formula & symmetry & case & functional & remark & result \\
\hline
tetragonal ZrO2:Ca,Ta (P42/nmc, 3.12% Ca and 6.25% Ta relative to all cations) & - & stress-free, one quasi-random Zr29Ta2CaO64 cell & PBEsol & not checked against measurements & average ion-clamped dielectric constant ε_∞ 5.57 \\
cubic ruthenium zinc antimonide (Ru9Zn7Sb8) & Fm-3m, no. 225 & r2SCAN structure & LAK + Boltzmann transport with a constant mean free path & the same calculation in r2SCAN missed its lab check; the mean Hall coefficient's sign depends on the scattering that is assumed & ordinary low-field Hall coefficient R_H at 295 K (negative for electrons) 0.749 ×10⁻¹⁰ m³/C \\
cobalt silicide (CoSi2) & - & [11-2]-oriented open step edge on the (111) face, fluorite structure, unreconstructed, terrace ending in a whole Si-Co-Si layer, one layer high, from the vicinal (132) surface with terraces 7.5 Å wide, lowest-energy edge termination in PBEsol at midway chemical potentials, whose least coordinated atom is Si with 5 neighbours, with 1 more Si atom per period than the crystal and its terraces would have & PBEsol & - & step relaxation energy per period (unrelaxed minus relaxed) 139 meV; number of missing neighbors within 2.76 Å per step period, in excess of those of the terraces 4; step-edge repeat length 6.51 angstrom; ledge height 3.07 angstrom \\
AlN(10-10), with one NH2 on each top Al and one H on each top N & - & band of the antisymmetric N-C stretch of CH3 bonded to N (mixed with the skeletal bend at Hf bonded to five N; 2 modes per cell) at the reacting site after the step N-H* + Hf(NMe2)4 → N-Hf(NMe2)3* + HNMe2, 0.9 nm² cell & r²SCAN+rVV10 & noisy force constants; the product may have lower forms & lowest harmonic frequency in the band 1164 1/cm; highest harmonic frequency in the band 1179 1/cm; harmonic frequency (E ⊥ surface) 1164 1/cm; harmonic wavenumber for an electric field parallel to the surface 1172 1/cm \\
NH3 adsorbed on Ru(0001) precovered with 1.3 dmbd per nm² & - & 1.59 nm² cell, dmbd: 2,3-dimethylbutadiene & optB88-vdW//rev-vdW-DF2 & the same calculation in rev-vdW-DF2 missed its lab check on clean surfaces; the clean surface's cell may differ in width & ΔE_ads relative to the clean surface (positive = weaker adsorption) 0.26 eV \\
the gas-phase ion-pair formation e⁻ + RuI3 → RuI2⁺ + I⁻ + e⁻ & - & - & B2GP-PLYP-D3(BJ)//ωB97X-D3(BJ) & not checked against measurements; a ground state's spin is unsure & 0 K thermochemical threshold energy 7.52 eV \\
bare W(110) & - & ordered monolayer of the phosphonic acid C2H7O3P (R-PO(OH)2 → RPO3H* + ½ H2, R = ethyl), 4.04 molecules per nm², 2 per cell & BEEF-vdW on rev-vdW-DF2 geometries & this kind of calculation missed its lab check; such changes were mostly too negative & work-function modification Δϕ due to the coating -2.86 eV \\
surface-hydroxylated m-HfO2(-111) (2.3 OH_t and 2.3 OH_br per nm²) & - & C atom (bonded to 3 H and In; one of 2 alike) of intact adsorbed InMe3, coverage 0.76 per nm² & HSE06 ΔSCF on r²SCAN+rVV10 geometries & not checked against measurements & shift in carbon 1s binding energy from that of carbon bonded to 3 H and In in trimethylindium vapour -0.63 eV \\
bare Cu(111) surface & - & reaction C3H7Cl2Si* + H2O → C3H8Cl2Si + OH* at a full inhibitor layer of trichloro(propyl)silane (bound by Si(nPr)Cl3 → SiC3H7Cl2* + Cl*; 2.0 per nm²), 1.48 nm² cell & rev-vdW-DF2//r²SCAN+rVV10 & r2SCAN+rVV10 missed its lab check on layers' densities and losses; includes a rearrangement of the surface & barrier height measured from the adsorbed state 1.23 eV \\
Si-substituted Pca2₁ Hf0.5Zr0.5O2, 6.25% of cation sites & - & (001) film at -2% biaxial strain, one quasi-random Hf15Zr15Si2O64 cell, single domain, axis 1 the long one and 3 along the polarization as counted from fluorite & PBEsol & not checked against measurements & stiffness coefficient C11 362 GPa; stiffness coefficient C22 379 GPa; stiffness coefficient C33 403 GPa; stiffness coefficient C23 147 GPa; stiffness coefficient C13 118 GPa; stiffness coefficient C12 156 GPa \\
a-SiO2 slab with 4.1 surface OH per nm² & - & reaction O-[C4H12NSi]* + Hf(OiPr)4 → O-Hf(OiPr)3* + [C4H12NSi]OiPr (Hf(OiPr)4 = tetraisopropoxohafnium) at a full inhibitor layer of bis(dimethylamino)dimethylsilane (bound by SiMe2(NMe2)2 + H* → SiC4H12N* + C2H7N; 2.1 per nm²), 1.45 nm² cell & optB88-vdW//r²SCAN+rVV10 & not checked against measurements; an unconfirmed saddle; one patch of a glass that a learned potential made; the slab has a lower form & saddle-point energy relative to the isolated reactants 0.40 eV; barrier height measured from the adsorbed state 1.70 eV \\
perovskite-phase KNbO3 & - & (001) film at -3% biaxial strain, space group P4mm & r²SCAN+rVV10 & not checked against measurements & avg. bond distance for K 2.798 angstrom; minimum K bond distance d_min 2.739 angstrom; ECN of K 11.4; largest K displacement magnitude u_max from ideal positions 0.17 angstrom; avg. bond distance for Nb 1.935 angstrom; minimum Nb bond distance d_min 1.833 angstrom \\
HfZrO4 & Cmmm & Ta on Hf's site & r2SCAN & - & d_min(Ta–O), q = 0 2.02 angstrom; Ta displacement from the ideal lattice site, charge state 0 0.00 angstrom; d_min(Ta–O), q = -2 2.04 angstrom; Ta displacement from the ideal lattice site, charge state -2 0.32 angstrom; d_min(Ta–O), q = -3 2.00 angstrom; Ta displacement from the ideal lattice site, charge state -3 0.38 angstrom \\
β-Si3N4(0001) termination carrying 6.0 OH + 6.0 NH per nm² & - & F atom (bonded to N of the surface; accepting an H bond from O) of reacted F2 (split into HF (with H from the slab, with no bond to the surface) and F (on N)), coverage 0.67 per nm² & r²SCAN on r²SCAN+rVV10 geometries & the surface is metastable, as it has a lower form; other products may be lower & ground-state Bader charge of F -0.41 e \\
gaseous SiF(OSiH3) & - & name: fluoro(siloxo)silicon & CCSD(T)//ωB97X-D3(BJ) & not checked against measurements & IE_v 10.34 eV; IE_ad 9.52 eV; adiabatic electron affinity (EA_a) 0.21 eV; vertical electron detachment energy of the anion 0.52 eV \\
cyclo[CCCH2CH2CCHCH2CH2]_ad + O_ad → cyclo[CCCH2CH2CCCH2CH2]_ad + OH_ad on the (211) surface of Ir & - & - & rev-vdW-DF2 & this method missed its lab check; a much lower path may exist & transition-state energy relative to the separately adsorbed reactants 2.12 eV \\
Si(OEt)4 adsorbed on a free monolayer of h-BN & - & coverage 0.74 per nm², intact & RPBE-D3//r²SCAN+rVV10 & not checked against measurements & electronic adsorption energy ΔE_ads, exothermic negative -0.68 eV \\
InGaZnO4 (amorphous, quench rate = 3 K/ps) & - & O atom (bonded to 2 In and 2 Ga at 1.91 to 2.22 Å), defect-free, quenched sample 3 & HSE06 on r²SCAN geometries & such values missed their lab check; a learned potential made the glass; the sign means little, as η is near 1 & oxygen-17 quadrupolar coupling C_Q -3.14 MHz \\
initially bare MgO(100) surface at HCl coverage of 8.5 nm⁻² & - & 1.41 nm² cell & rev-vdW-DF2//r²SCAN+rVV10 & a rebuilt layer, which a real surface needn't reach & vacuum level offset between the modified and unmodified surfaces (modified minus unmodified), referenced to the bulk-like region of the slab 2.04 eV \\
gas-phase reaction GaH2Cl → GaH + HCl & - & - & ωB97M-V//PBE0-D3(BJ) & not checked against measurements & enthalpy of activation, ΔH‡, at T = 298 K for one step 225.3 kJ mol⁻¹; single-step Gibbs free energy barrier at 298 K and 1 bar 222 kJ mol⁻¹; single-step Gibbs free energy barrier at 500 K and 1 bar 220 kJ mol⁻¹; single-step Gibbs free energy barrier at 700 K and 1 bar 218 kJ mol⁻¹ \\
Si & Fd-3m, no. 227 & ordered substitutional alloy with Zn occupying 1/16 of the Si sites, neutral Si15Zn cell of symmetry F-43m, in shear on (111) along [11-2], other stresses relaxed & RPBE & - & true shear stress τ at γ = 21% 5.90 GPa; true shear stress τ at γ = 24.5% 6.25 GPa; true shear stress τ at γ = 28% 6.51 GPa; true shear stress τ at γ = 31.5% 6.62 GPa; true shear stress τ at γ = 35% 6.48 GPa \\
isolated system of one neutral iron atom and one neutral arsenic atom & - & lowest electronic state found, classical scattering by the repulsive part of the potential, by centre-of-mass energy & scalar-relativistic r²SCAN & not checked against measurements & σ_MT(E = 100 eV) 3.64 Å²; σ_MT(E = 300 eV) 2.29 Å²; σ_MT(E = 1000 eV) 1.21 Å²; σ_MT(E = 3000 eV) 0.607 Å² \\
SiHCl2(a) → SiCl2(a) + H(a) on the Mo(110) facet & - & - & RPBE//rev-vdW-DF2 & not checked against measurements & reaction energy E_rxn, non-interacting separate adsorbates -0.01 eV \\
gas-phase oxidative addition MoCp2 + H2 → MoH2Cp2 & - & - & PW6B95-D3(BJ) on a saddle from the learned potential OrbMol-v2 & not checked against measurements; DFT didn't confirm this saddle & relative electronic energy ΔE of the singlet TS (separated reactants as zero) 28.6 kJ mol⁻¹ \\
nitrogen substituting for oxygen in amorphous indium zinc oxide with In:Zn = 1:3 & - & at an O site originally bonded to Zn at 2.02 Å, In at 2.11 Å, In at 2.11 Å, In at 2.45 Å, Fermi level at the conduction band minimum, against ½N2 and ½O2 & DD-PBE0 & a learned potential made the glass; not checked against measurements, and a related check on crystals missed; one site in one model & energy required to form the defect in charge state +1 5.54 eV; energy required to form the defect in charge state -1 3.89 eV \\
4H-SiC & P63mc & O on C's site next to interstitial H, 4H polytype, charge 0, spin 1/2, on the quasi-cubic site of C, about C1 symmetry, nucleus: Si with 4 C at 1.88 to 1.89 Å, 3.05 Å from the atom with the most spin & r²SCAN on HSE06 geometries & this charge is never the stable one; rough, as it's sensitive to the k-mesh; the isotropic part lacks core polarization & Fermi-contact hyperfine coupling a for silicon-29 -33.6 MHz; silicon-29 dipolar hyperfine coupling constant (A∥ − A_iso)/2 -0.72 MHz \\
amorphous In-Zn-O with In:Zn = 1:1 & - & O atom (bonded to 1 In and 2 Zn; to 1 In and 3 Zn without the defect; 2.77 Å from the defect) at an O vacancy (charge +2; the missing O was bonded to 3 In and 1 Zn; nearest metals Zn at 2.1 Å, In at 2.4 Å, In at 2.6 Å, In at 2.7 Å and Zn at 2.8 Å) & r2SCAN & not checked against measurements; a learned potential made the glass; without the cell's charged background, about 0.2 eV higher per unit of positive charge; with the core hole its sign may differ & ΔE_B(O 1s, initial state) with respect to the pristine-film O average 0.32 eV; defect-induced initial-state shift in the O 1s binding energy of the same atom 0.08 eV \\
solid-state Ru3(CO)10(NO)2 & - & molecular crystal, space group P21/c, 4 formula units per primitive cell & r²SCAN+rVV10//rev-vdW-DF2 & the same calculation in rev-vdW-DF2 missed its lab check on differences between like compounds; the crystal wasn't fully relaxed & sublimation energy excluding zero-point and thermal contributions 125.0 kJ mol⁻¹; molar enthalpy of sublimation at T = 298 K, taken as the electronic sublimation energy minus 2RT 120.0 kJ mol⁻¹ \\
gaseous CoF3 & - & name: cobalt trifluoride & ωB97X-D3(BJ) & - & distance from central Co to ligand F 1.722 angstrom; θ(F–Co–F) 120 ° \\
cubic indium antimonide (InSb) & F-43m, no. 216 & Mn_In at the ISF on the (111) plane, charge -1 & r2SCAN & - & Bader charge of Mn at the site nearest the fault plane 0.80 e; shortest interatomic distance from Mn at the site adjacent to the fault plane (closest site) 2.736 angstrom; QTAIM charge of Mn at a site remote from the fault 0.80 e; d_NN(Mn) far from the fault 2.73 angstrom \\
w-ZnO:Sr with Sr at 25% of cation sites & - & stress-free, one quasi-random Zn36Sr12O48 cell & r²SCAN+rVV10 & this method missed its lab check & basal-plane high-frequency permittivity ε_∞,11, 3 ∥ c 4.05; optical dielectric constant along the c-axis 4.07 \\
amorphous In-Ga-Zn oxide (In:Ga:Zn = 1:1:4) & - & 12 O atoms (those within 4 Å of the defect) at an O vacancy (charge 0; the missing O was bonded to 1 In and 3 Zn; nearest metals Zn at 1.5 Å, Zn at 1.7 Å, In at 1.9 Å, Zn at 2.5 Å and Zn at 3.6 Å) & r2SCAN & not checked against measurements; a learned potential made the glass & mean initial-state chemical shift in O 1s binding energy with respect to the same sites in the defect-free host 0.03 eV \\